First-principles data

HSE gives Cr incorporated on the Ge sublattice in alpha-GeSe [Pnma] (remark: this charge state isn't settled) a distance from the Cr atom to its nearest neighbour, Se (charge +1) of 2.50 Å, a displacement of the Cr atom from the lattice site (charge +1) of 0.79 Å, a distance from the Cr atom to its nearest neighbour, Se (charge 0) of 2.55 Å, a displacement of the Cr atom from the lattice site (charge 0) of 0.73 Å, a distance from the Cr atom to its nearest neighbour, Se (charge -2) of 2.58 Å and a displacement of the Cr atom from the lattice site (charge -2) of 0.94 Å. DD-RSH-CAM predicts that a Cr interstitial in wurtzite CdSe has a distance from the Cr atom to its nearest neighbour, Se (charge +2) of 2.72 Å and a distance from the Cr atom to its nearest neighbour, Se (charge +1) of 2.84 Å. DD-RSH-CAM predicts that Cr incorporated on the Mo sublattice in 2H-MoSe2 has a distance from the Cr atom to its nearest neighbour, Se (charge 0) of 2.49 Å, a displacement of the Cr atom from the lattice site (charge 0) of 0.01 Å, a distance from the Cr atom to its nearest neighbour, Se (charge -1) of 2.49 Å and a displacement of the Cr atom from the lattice site (charge -1) of 0.09 Å. DD-RSH-CAM predicts that a Cr interstitial in ZnSe has a distance from the Cr atom to its nearest neighbour, Se (charge +2) of 2.69 Å and a distance from the Cr atom to its nearest neighbour, Se (charge +1) of 2.54 Å.